gas-phase DI channel e⁻ + GeF$_2$Cl$_2$ → 2e⁻ + GeFCl$_2$⁺ + F | B2GP-PLYP-D3(BJ)//ωB97X-D3(BJ) (remark: not checked against measurements) | 0 K thermochemical limit for the reaction 14.02 eV
monoclinic (P21/c) ZrO2 with Nd on 6.25% of the cation sites and compensating vacancies on 1.56% of the O sites, stress-free, one quasi-random Zr30Nd2O63 cell | r²SCAN+rVV10 (remark: not checked against measurements) | arithmetic mean of the Voigt and Reuss bulk moduli 154 GPa | G$_H$ 87 GPa
Ag substituting for Si at the Σ11 (113)[1-10] symmetric tilt grain boundary in fluorite CoSi$_2$, 1.07 solute atoms per nm² | r²SCAN + Landauer transport (remark: this method missed its lab check on pure metals' clean boundaries; may not be converged) | ΔRA relative to the clean boundary 0.12 fΩ m² | RA 2.11 fΩ m² | mean probability of electron backscattering at the interface 62.8 % | area-normalised Landauer conductance, G/A 0.2982 ×10¹⁵ S/m²
an O vacancy near the interface of amorphous SiO2 on amorphous InGaZnO4 (model 2), 2.3 Å into the amorphous InGaZnO4 from interface 1, at a site bonded to 1 Ga + 1 In + 1 Zn, Fermi level at the VBM of amorphous InGaZnO4, against O2 molecules | DFT (r2SCAN) (remark: one site in one model; not checked against measurements) | E$_f$ (q = +1) 3.00 eV
Ru [P6$_3$/mmc], V_Ru at a basal-plane edge dislocation with an ⟨a⟩ Burgers vector, Burgers vector 1/3⟨11-20⟩, line along ⟨1-100⟩, glide plane (0001), one defect per 9.3 Å of line | DFT-PBEsol (remark: the same calculation in r2SCAN missed its lab check in other metals) | binding energy to the dislocation (positive = attractive) 2.06 eV
H-terminated Ge(001)-(2×1) with one monolayer of Si on top, bare only at the reaction site, reaction Cl* + H* → HCl(g) (recombinative desorption) with one atom from each of two neighbouring top atoms that aren't dimerised (SiH-Cl and SiH-H), 2.56 nm² cell | ωB97M-V//r²SCAN+rVV10 (remark: not checked against measurements) | energy of reaction to the separated products 1.13 eV | E$_{rxn}$, adsorbed final state, no desorption 0.98 eV | product desorption energy 0.15 eV
hydrogenated amorphous silicon, with 10% H (modelled as H12Si108), reaction Si-H + H2 → Si-H + H2 of one molecule with one Si-H bond, at one 1.5 Å bond picked as typical, with the attacked Si bonded to H at 1.50, Si at 2.38, Si at 2.39 and Si at 2.41 Å, and the leaving H to 1 Si | r²SCAN+rVV10 (remark: this method missed its lab check on reaction energies; a learned potential made the glass; some cells of the glass have a lower form; an exchange, so it measures only a rearrangement of the glass) | reaction energy (relative to the gas-phase molecule and pristine glass, by-product in the gas phase, negative if exothermic) 0.00 eV
initially bare RuAl(110), after adsorbing 8.0 Br per nm², reaction Br(g) → Br(surface), 1.00 nm² cell | rev-vdW-DF2//r²SCAN+rVV10 (remark: r2SCAN+rVV10 missed its lab check; r2SCAN+rVV10's magnetism here may be an artefact) | avg. reaction energy, zero to current coverage -3.21 eV
amorphous HfO2 with 6.7 OH per nm², reaction O-[C3H9Si]* + Hf(NMe2)4 → O-Hf(NMe2)3* + [C3H9Si]NMe2 (Hf(NMe2)4 = tetrakis(dimethylamido)hafnium) at a full inhibitor layer of (diethylamino)trimethylsilane (bound by SiMe3(NEt2) + H* → SiC3H9* + C4H11N; 2.5 per nm²), less one molecule per cell,, 1.19 nm² cell | r²SCAN+rVV10 (remark: an unconfirmed saddle; one patch of a glass that a learned potential made; other bonds change too) | r‡(Si–N) for the reacting atoms 2.36 Å | r‡(Hf–O) for the reacting atoms 2.22 Å | r‡(Si–O) for the reacting atoms 1.81 Å | r‡(Hf–N) for the reacting atoms 2.11 Å
In-Ga-Zn oxide (amorphous, 4:2:3 metal atomic ratio), O atom (neighbours In at 2.08 Å (which has 5 O), In at 2.11 Å (6 O), In at 2.15 Å (5 O)), defect-free, quenched sample 2, 1 eV broadening, energy scale calibrated to ZnO's measured peak | r²SCAN with half a core hole (remark: such values missed their lab check; a learned potential made the glass) | oxygen K-edge photoabsorption onset (defined by σ reaching 0.25 Mb) 530.91 eV | E$_{centroid}$ (O K-edge XAS, 528–548 eV) 538.49 eV | O K-edge XAS peak position (1st of 3 peaks) 532.6 eV | hν at the 2nd of 3 O K-edge absorption maxima 539.4 eV | O K-edge XANES peak position (peak 3 of 3) 544.7 eV
dissociative electron capture by gaseous CFBrI$_2$ to give CFBrI + I⁻ | PBE0-D3(BJ)//ωB97X-D3(BJ) (remark: not checked against measurements) | 0 K thermochemical limit for the reaction -1.21 eV
gaseous GaClI2⁻, doublet, anion of: chlorodiiodogallium | ωB97X-D3(BJ) | charge on the Ga atom from Hirshfeld population analysis (HPA) 0.08 e | charge on the Cl atom from Hirshfeld population analysis (HPA) -0.37 e | net charge on each I atom from Hirshfeld population analysis -0.36 e | Hirshfeld spin on Ga 0.60 | Hirshfeld spin on Cl 0.09 | spin population (Hirshfeld) of each iodine atom 0.15
(0001)-oriented β-Si$_3$N$_4$ with surface concentrations of 6.0 × 10¹⁴ NH$_2$/cm² and 6.0 × 10¹⁴ NH/cm², Ti atom (bonded to 4 O, and to N of the surface) of intact adsorbed Ti(OiPr)4, coverage 0.67 per nm² | r²SCAN on r²SCAN+rVV10 geometries | ground-state Bader charge of Ti 2.25 e
wurtzite AlN with Hf on 4.17% of the cation sites and C on 4.17% of the anion sites, stress-free, one quasi-random Al46Hf2C2N46 cell, lowest unconstrained path found for polarization reversal in 48 formula units | HSE06 on r²SCAN+rVV10 geometries (remark: not checked against measurements) | energy barrier to polarisation reversal, ΔE$_b$ 79.8 meV per formula unit
a free-standing (11-20) film of 3 cation layers cut from α (corundum, R-3c) Al2O3, indexed on a 4.8 × 4.8 × 13.0 Å cell, bare | HSE06 on r²SCAN+rVV10 geometries (remark: not checked against measurements; it may have no barrier to the lower form; only metastable; the k-mesh can miss a band edge) | ionisation energy I (mean of top and bottom faces) 8.00 eV | EA (average of both surfaces) 3.04 eV | theoretical electronic band gap (counting any surface states) 4.96 eV
unsupported 5-cation-layer Hf$_{0.5}$Zr$_{0.5}$O$_2$ (111) slab cleaved from the monoclinic P21/c phase, Hf and Zr in alternate planes, with 4 HF taken up on each face per 49 Å² cell | one-shot HSE06 on r²SCAN+rVV10 orbitals and geometries (remark: not checked against measurements) | surface energy γ (mean of both faces, relative to the crystal and free HF at 0 K) -0.79 J/m² | excess energy over the bulk monoclinic (P21/c) polymorph and free HF molecules at 0 K -242.0 meV per cation | energy of adsorption on the initially bare film, per HF (negative when energetically favoured) -1.594 eV